First-principles data

With r2SCAN meta-GGA, we obtain for KO (C2/m) an average distance from the K site to its 5 nearest neighbors of 2.659 Å.